Simulation summary

diamond-cubic Ge [Fd-3m], Al on Ge's site next to N on Ge's site, in its lowest form at each charge by DFT-HSE06 (remark: it may have changed its form) => transition level above the valence band top at -2% biaxial strain in the (001) plane in the most favourable orientation (0/-2) 0.360 eV
zincblende gallium arsenide [#216], Ga-on-As antisite, minimum-energy configuration at every charge state by DFT-HSE06 (remark: the spin is unsure; it may have changed its form) => transition level above the valence band top at -2% biaxial strain in the (001) plane in the most favourable orientation (0/-1) 0.426 eV